{"compound": "KSrBe2B2O6F", "space_group": "#176", "method": "r²SCAN", "electron DOS effective mass [m₀]": 0.56, "N_c at room temperature [per cm³]": 1.1e+19, "energy difference between the first and second conduction bands [eV]": 0.68, "hole mass [m₀]": 3.3, "m*_DOS,h [m₀]": 9.3, "N_v at room temperature [per cm³]": 7.1e+20}
{"compound": "NpBaCs2Se4", "space_group": "#10", "method": "r²SCAN+rVV10", "electron DOS effective mass [m₀]": 6.2, "N_c at room temperature [per cm³]": 3.8e+20, "energy offset of the next same-spin conduction band [eV]": 0.00, "energy separation to the opposite-spin conduction band minimum [eV]": 1.06, "hole mass [m₀]": 1.4, "m*_DOS,h [m₀]": 0.95}